First-principles data

BaSrCa2O4 (Cmmm) / MACE-MPA-0 (machine-learned potential) (remark: doubtful: the cell and its end members may not have kept one structure) / ΔH_mix relative to BaSr3O4 (Cmmm) and BaCa3O4 (Cmmm): 41.31 meV/atom